compound & symmetry & case & method & result & experiment \\
\hline
NaRhH3 & Pm-3m & - & PBEsol & net moment 0.00 μB per atom & - \\
rutile MnF2 & P42/mnm & - & derived from harmonic phonons (r2SCAN+U, with PBEsol+U's Born charges) & harmonic heat capacity per volume at 298 K by r2SCAN+U 2.76 MJ/(m³·K) & - \\
In$_2$Ni$_3$Se$_2$ & R-3m & - & phonons alone in PBEsol, at 300 K & mean free path of electrons at 300 K 5.4 nm & - \\
TaSi$_2$P$_4$ & R3m & - & r2SCAN & density 4.32 g/cm³; energy above competing phases 58 meV/atom; cohesive energy 4.77 eV/atom; states at Fermi level 0.29 per eV per atom & - \\
Pb$_2$Na$_2$O$_5$ & Cmcm & temperature: 300 & Boltzmann equation in r2SCAN & mean lattice thermal conductivity in r2SCAN at 300 K 3.56 W/(m K); lattice thermal conductivity in its worst direction at 300 K by the Boltzmann equation in r2SCAN 1.59 W/(m K); ratio of the best direction's lattice thermal conductivity to the worst's at 300 K by the Boltzmann equation in r2SCAN 4.28; mean width of the phonons, as a share of their frequency, in r2SCAN at 300 K 3.9 %; share of the lattice thermal conductivity that is tunnelling between modes at 300 K by the Boltzmann equation in r2SCAN 10 % & - \\
Pd$_2$ScSi$_2$ & I4/mmm & - & r2SCAN & density 6.52 g/cm³; energy above competing phases -4 meV/atom; cohesive energy 5.16 eV/atom; states at Fermi level 0.51 per eV per atom & - \\
barium hydride fluoride & P4/nmm & compare: mixture & PBE against the same mixture & energy in PBE above the mixture of its competing phases 62 meV per atom & - \\
L12 Pt$_3$Ti & - & - & r2SCAN & energy of formation -0.92 eV per atom & - \\
ZrBe$_2$F$_8$ & P-42m & temperature: 300 & Boltzmann equation in PET-OMAD (on a structure that the potential relaxed and DFT didn't) & free path beyond which half of the heat is carried at 300 K by the Boltzmann equation in a learned potential 35.6 nm & - \\
CoSbTe & Pmn2$_1$ & - & r2SCAN, from the optical spectrum & plasma energy of the free electrons 1.87 eV & - \\
ZnBe2S3 & Imm2 & temperature: 300, bands: hse06, carriers: holes, doping: 19 & phonons at Γ and the response to a field (r2SCAN) & static permittivity, as AMSET was given it 7.7; polar phonon's effective energy 55 meV & - \\
wolframite-type gallium tantalate & - & temperature: 300, grain: 20 & r2SCAN & lattice thermal conductivity in its best direction at 300 K by the Boltzmann equation in r2SCAN 11.78 W/(m K); lattice thermal conductivity in its worst direction at 300 K by the Boltzmann equation in r2SCAN 7.00 W/(m K); ratio of the best direction's lattice thermal conductivity to the worst's at 300 K by the Boltzmann equation in r2SCAN 1.68; mean lattice thermal conductivity with one isotope of each element at 300 K by the Boltzmann equation in r2SCAN 9.64 W/(m K); mean width of the phonons, as a share of their frequency, at 300 K by the Boltzmann equation in r2SCAN 1.8 %; share of the lattice thermal conductivity that is tunnelling between modes at 300 K by the Boltzmann equation in r2SCAN 5 % & - \\
RuKAs & P4/nmm & - & r2SCAN & density 4.00 g/cm³; energy above competing phases -23 meV/atom; cohesive energy 3.81 eV/atom; states at Fermi level 0.42 per eV per atom & - \\
InGeS & R-3m & - & G0W0@r2SCAN (with r2SCAN's spin-orbit coupling added) & theoretical least direct gap by G0W0 with spin-orbit coupling 1.09 eV; theoretical excess of the least direct gap over the band gap by G0W0 with spin-orbit coupling 0.00 eV & - \\
zinc selenite & P2$_1$/c & - & r2SCAN & density 4.75 g/cm³; energy above competing phases 6 meV/atom; cohesive energy 3.69 eV/atom & ZnSeO3 (α): density = 3.94 g/cm³ \\
BeB$_2$S$_4$ & P4$_2$/m & - & r2SCAN & theoretical band gap 3.05 eV & - \\
Na$_2$NO$_3$Br & Pnma & - & HSE06 & theoretical band gap 4.36 eV & - \\
NiAs-type RhBi & P63/mmc & - & r2SCAN & density 12.32 g/cm³; cohesive energy 4.05 eV/atom; states at Fermi level 0.591 per eV per atom & density = 12.5 g/cm³ (X-ray) \\
Mg$_7$Sr$_2$LiP$_2$ & P4/nmm & - & PBEsol & density 2.57 g/cm³; states at Fermi level 0.33 per eV per atom & - \\
LaNaGeI$_6$ & P312 & - & r2SCAN+rVV10 & theoretical band gap 3.06 eV & - \\
RbHgGeF6 & C2/m & - & HSE06 & volume 20.7 Å³ per atom & - \\
S$_2$Cl$_4$I$_2$ & C2/m & - & rev-vdW-DF2 & density 3.06 g/cm³ & - \\
CsLa2CuTeSe3 & Cmcm & - & r2SCAN & net moment 0.00 μB per atom & - \\
LuSBr & Pmmn & - & HSE06 & theoretical least direct gap 3.80 eV & - \\
AlReMo$_2$B$_2$ & I-4m2 & - & r2SCAN & density 10.18 g/cm³; energy above competing phases 20 meV/atom; cohesive energy 6.25 eV/atom; states at Fermi level 0.41 per eV per atom & - \\
CsRbPb2Br6 & I-42m & - & r2SCAN+rVV10 & energy of formation -1.45 eV per atom & - \\
Li3MnBr5 & P1 & - & r2SCAN+U & density 3.14 g/cm³; energy above competing phases 40 meV/atom & - \\
Be$_2$Ir$_3$Si & P-3m1 & - & r2SCAN & phonon-limited resistivity at 300 K along the best direction in r2SCAN 2.33 μΩ cm; ratio of the highest to the lowest resistivity by direction in r2SCAN 1.17; phonon-limited resistivity at 77 K by Ziman's formula in r2SCAN 0.30 μΩ cm; rise of the phonon-limited resistivity with temperature at 300 K in r2SCAN 0.415 % per K; Drude lifetime of the electrons at 300 K in r2SCAN 41.8 fs; plasma energy in r2SCAN 6.91 eV & - \\
Sr2MgPt2 & Immm & - & r2SCAN & net moment 0.00 μB per atom & - \\
orthorhombic magnesium silicon nitride & Pna2$_1$ & - & r2SCAN+rVV10 & density 3.16 g/cm³; energy above competing phases -215 meV/atom; cohesive energy 5.48 eV/atom & density = 3140 kg/m³ (ceramic, 300 K) \\
Co$_3$ErSi$_2$ & Imma & - & r2SCAN & shear modulus 120.7 GPa; Young's modulus 298 GPa & - \\
CsRb2(BH4)3 & Imm2 & - & PBE0 & volume 17.3 Å³ per atom & - \\